Computed values

compound, space group, case, method, remark, result
TiGeSi, F222, "(110) face, 4.3-Å-thick slab", PBE, -, mean NN distance 2.517 Å; separation of the film's two opposite outermost atomic planes 3.292 Å; shortest interatomic contact 2.503 Å
BeZnO2, I-42d, "(110) face, 4.6-Å-thick slab", PBE, -, mean NN distance 1.652 Å; separation of the film's two opposite outermost atomic planes 3.364 Å; shortest interatomic contact 1.538 Å
BaSrZr2O6, I-42m, -, PBE, doubtful, mean NN distance 2.236 Å; unit-cell parameter c 8.453 Å
rutile-type ZrO2, -, "(001) face, 8.1-Å-thick slab", PBEsol, -, mean NN distance 2.006 Å; separation of the film's two opposite outermost atomic planes 6.428 Å; shortest interatomic contact 1.954 Å
Ag2TaNbO6, R-3, "(11-20) face, 8.2-Å-thick slab", PBEsol, -, mean NN distance 1.977 Å; separation of the film's two opposite outermost atomic planes 7.601 Å; shortest interatomic contact 1.808 Å
HfSSe, P2/m, "2D form, 3-layer", r2SCAN+D3(BJ), -, mean NN distance 2.578 Å; vertical distance between the top and bottom atoms 15.38 Å; average interlayer spacing 6.091 Å
TiMoSi2, Pmn21, "(100) face, 7.9-Å-thick slab", PBEsol, -, mean NN distance 2.431 Å; separation of the film's two opposite outermost atomic planes 5.958 Å; shortest interatomic contact 2.341 Å
zinc-blende CuCl, F-43m, "(110) surface, 11.2 Å film", PBEsol, -, mean NN distance 2.237 Å; separation of the film's two opposite outermost atomic planes 9.910 Å; shortest interatomic contact 2.211 Å
NbSiAs, P4/nmm, "(100) face, 3.5-Å-thick slab", PBEsol, -, mean NN distance 2.505 Å; separation of the film's two opposite outermost atomic planes 1.695 Å; shortest interatomic contact 2.428 Å
LiInAsCl, R3m, "(11-20) face, 6.3-Å-thick slab", PBEsol, -, mean NN distance 2.463 Å; separation of the film's two opposite outermost atomic planes 4.916 Å; shortest interatomic contact 2.383 Å
CdSnPAs, R3m, "(11-20) face, 6.4-Å-thick slab", PBEsol, -, mean NN distance 2.509 Å; separation of the film's two opposite outermost atomic planes 4.788 Å; shortest interatomic contact 2.421 Å
Fe3Co2Ni, P-3m1, "(11-20) surface, 6.0 Å film", PBE, -, mean NN distance 2.415 Å; separation of the film's two opposite outermost atomic planes 4.124 Å; shortest interatomic contact 2.357 Å
W4GaS8, F-43m, "(001) face, 4.9-Å-thick slab", PBE, -, mean NN distance 2.345 Å; separation of the film's two opposite outermost atomic planes 2.963 Å; shortest interatomic contact 2.335 Å
HfPtSi, Pnma, "(010) face, 3.9-Å-thick slab", PBE, -, mean NN distance 2.571 Å; separation of the film's two opposite outermost atomic planes 2.506 Å; shortest interatomic contact 2.484 Å
CdNiO2, P3m1, "(11-20) face, 4.9-Å-thick slab", LDA, -, mean NN distance 1.887 Å; separation of the film's two opposite outermost atomic planes 3.454 Å; shortest interatomic contact 1.786 Å
VNbO4, P-421m, "(100) face, 9.4-Å-thick slab", PBEsol, -, mean NN distance 1.897 Å; separation of the film's two opposite outermost atomic planes 9.091 Å; shortest interatomic contact 1.825 Å
α-GeSe, Pnma, "2D form, 4-layer", rev-vdW-DF2, -, mean NN distance 2.569 Å; vertical distance between the top and bottom atoms 19.14 Å; average interlayer spacing 5.514 Å
MnFeGe4, I422, "(100) face, 5.9-Å-thick slab", PBE, -, mean NN distance 2.452 Å; separation of the film's two opposite outermost atomic planes 4.374 Å; shortest interatomic contact 2.425 Å
HfSnSe4, P2/m, "2D form, layer number N = 1", PBE+D3(BJ), -, mean NN distance 2.689 Å; vertical distance between the top and bottom atoms 3.205 Å; a-axis lattice constant 3.714 Å; unit-cell parameter b 6.694 Å
PdAu, R-3m, "(11-20) surface, 5.6 Å film", LDA, -, mean NN distance 2.700 Å; separation of the film's two opposite outermost atomic planes 4.079 Å; shortest interatomic contact 2.684 Å
Th2Al, -, "(101) slab, roughly 11 Å in thickness, outermost Th sites occupied by La", PBEsol, -, mean NN distance 3.033 Å; vertical distance between the top and bottom atoms 9.930 Å; distance from a substituted site to the nearest host atom in the film 3.123 Å
delta-WN, P-6m2, "(11-20) face, 8.6-Å-thick slab", PBE, -, mean NN distance 2.136 Å; separation of the film's two opposite outermost atomic planes 7.035 Å; shortest interatomic contact 2.096 Å
C11b NbSi2, I4/mmm, "(001) face, 16.4-Å-thick slab", PBEsol, -, mean NN distance 2.589 Å; separation of the film's two opposite outermost atomic planes 14.44 Å; shortest interatomic contact 2.511 Å
α-AgF2, Pbca, "sheet, 2 layers", PBE+D3(BJ), -, mean NN distance 2.085 Å; vertical distance between the top and bottom atoms 4.553 Å; average interlayer spacing 3.059 Å
InCu3O2, P2, "(100) face, 9.1-Å-thick slab", PBE, -, mean NN distance 1.933 Å; separation of the film's two opposite outermost atomic planes 7.506 Å; shortest interatomic contact 1.822 Å
wurtzite MgO, -, "(10-10) face, 11.4-Å-thick slab", PBEsol, -, mean NN distance 1.935 Å; separation of the film's two opposite outermost atomic planes 9.387 Å; shortest interatomic contact 1.886 Å
body-centered tetragonal Sn, I4/mmm, "(110) face, 20.1-Å-thick slab", PBE, -, mean NN distance 3.257 Å; separation of the film's two opposite outermost atomic planes 17.25 Å; shortest interatomic contact 3.224 Å
WSiC2, P63mc, "(11-20) face, 6.2-Å-thick slab", PBE, -, mean NN distance 1.892 Å; separation of the film's two opposite outermost atomic planes 4.792 Å; shortest interatomic contact 1.806 Å
GaAlTeO6, P-421m, "(100) face, 4.6-Å-thick slab", PBE, -, mean NN distance 1.822 Å; separation of the film's two opposite outermost atomic planes 4.409 Å; shortest interatomic contact 1.728 Å
In2NAs, P3m1, "(11-20) face, 3.9-Å-thick slab", PBEsol, -, mean NN distance 2.184 Å; separation of the film's two opposite outermost atomic planes 3.200 Å; shortest interatomic contact 2.049 Å
Al2CO, Ima2, "(010) face, 7.8-Å-thick slab", PBE, -, mean NN distance 1.873 Å; separation of the film's two opposite outermost atomic planes 6.588 Å; shortest interatomic contact 1.798 Å
InGa2Al3Sb6, C2, "(100) face, 20.0-Å-thick slab", PBE, -, mean NN distance 2.699 Å; separation of the film's two opposite outermost atomic planes 18.63 Å; shortest interatomic contact 2.665 Å